Calculated properties

One H2 molecule in hydrogenated amorphous silicon carbonitride (a-SiCN:H, 39 at.% H, Si36N22C28H54 cell) was studied in r²SCAN+rVV10 (remark: not checked against measurements; the glass is a bond-switching model), where its median over 5 cells of the minimum solution energy (relative to the free gas, negative if bound) equals -0.12 eV and its E_sol + ΔZPE (lowest-energy site, free-gas reference, negative if bound, median of 5 cells) equals -0.06 eV.
One Xe atom in porous carbon-doped oxide (SiCOH) with a methyl-to-silicon ratio of 2:3 (Si27C18O45H54 supercell) was studied in rev-vdW-DF2 on r²SCAN+rVV10 geometries (remark: not checked against measurements; the glass is a bond-switching model), where its median over 5 cells of the minimum solution energy (relative to the free gas, negative if bound) equals -0.26 eV.
One Ne atom in densified amorphous SiO2 was studied in rev-vdW-DF2 on r²SCAN+rVV10 geometries (remark: not checked against measurements; the glass is a bond-switching model), where its median over 5 cells of the minimum solution energy (relative to the free gas, negative if bound) equals -0.07 eV.
One HF molecule in H-free amorphous silicon oxycarbide with 9 at.% C (Si42C10O64 model) was studied in r²SCAN+rVV10 (remark: not checked against measurements; the glass is a bond-switching model; for the intact gas, which may also react with the glass), where its median over 5 cells of the minimum solution energy (relative to the free gas, negative if bound) equals -0.56 eV and its E_sol + ΔZPE (lowest-energy site, free-gas reference, negative if bound, median of 5 cells) equals -0.49 eV.
One He atom in hydrogenated amorphous silicon carbide (SiC:H) with 42% H (modelled as Si40C44H60) was studied in PBE0-D3(BJ) on r²SCAN+rVV10 geometries (remark: not checked against measurements; the glass is a bond-switching model), where its median over 5 cells of the minimum solution energy (relative to the free gas, negative if bound) equals -0.02 eV.
One Xe atom in Si28B6P4O75 model of BPSG with three B and two P for every 14 Si was studied in r²SCAN+rVV10 (remark: not checked against measurements; the glass is a bond-switching model), where its median over 5 cells of the minimum solution energy (relative to the free gas, negative if bound) equals -0.13 eV and its E_sol + ΔZPE (lowest-energy site, free-gas reference, negative if bound, median of 5 cells) equals -0.12 eV.
One Ne atom in P-doped amorphous SiO2 (PSG) with eight Si atoms for every P atom (simulation cell Si32P4O74) was studied in PBE0-D3(BJ) on r²SCAN+rVV10 geometries (remark: not checked against measurements; the glass is a bond-switching model), where its median over 5 cells of the minimum solution energy (relative to the free gas, negative if bound) equals -0.08 eV.
Within PBE0-D3(BJ) on r²SCAN+rVV10 geometries, one NH3 molecule in glassy Si4O5N2 (remark: not checked against measurements; a learned potential made the glass) is found to have a median over 5 cells of the minimum solution energy (relative to the free gas, negative if bound) of -1.03 eV.
Within r²SCAN+rVV10, one CH4 molecule in H12Si108 model of a-Si:H with 10% H (remark: not checked against measurements; a learned potential made the glass) is found to have a median over 5 cells of the minimum solution energy (relative to the free gas, negative if bound) of 0.05 eV and an E_sol + ΔZPE (lowest-energy site, free-gas reference, negative if bound, median of 5 cells) of 0.12 eV.
One triplet O2 molecule in amorphous organosilicate dielectric (SiCOH) containing one -CH3 group per silicon atom (simulated as Si22C22O33H66) was studied in r²SCAN on r²SCAN+rVV10 geometries (remark: not checked against measurements; the glass is a bond-switching model; the search can miss sites where the gas takes an electron or reacts), where its median over 5 cells of the minimum solution energy (relative to the free gas, negative if bound) equals -0.06 eV.
One H2O molecule in glassy Al3O3N was studied in r²SCAN on r²SCAN+rVV10 geometries (remark: not checked against measurements; a learned potential made the glass; for the intact gas, which may also react with the glass), where its median over 5 cells of the minimum solution energy (relative to the free gas, negative if bound) equals 0.04 eV.
Within r²SCAN on r²SCAN+rVV10 geometries, one H2 molecule in glassy Si2N2O (remark: not checked against measurements; a learned potential made the glass) is found to have a median over 5 cells of the minimum solution energy (relative to the free gas, negative if bound) of 0.05 eV.
One Ne atom in organosilicate glass (SiCOH) with one methyl group to three Si (modelled as Si30C10O55H30) was studied in r²SCAN+rVV10 (remark: not checked against measurements; the glass is a bond-switching model), where its median over 5 cells of the minimum solution energy (relative to the free gas, negative if bound) equals -0.14 eV and its E_sol + ΔZPE (lowest-energy site, free-gas reference, negative if bound, median of 5 cells) equals -0.13 eV.